DFT results

With r²SCAN, we obtain for the Nb3Ir/diamond(100) metal-semiconductor junction an interface energy E_int of 3.78 J/m2.

With HSE06 + spin-orbit coupling, we obtain for the InGaP (In fraction 0.3125)/GaAs heterojunction, (001) orientation, at the in-plane lattice constant of GaP0.6875Sb0.3125 a conduction band offset of GaAs with respect to In0.3125Ga0.6875P of -0.260 eV, a valence band offset of In0.3125Ga0.6875P with respect to GaAs of -0.403 eV, a calculated bandgap of In0.3125Ga0.6875P of 1.972 eV and a calculated bandgap of GaAs of 1.309 eV.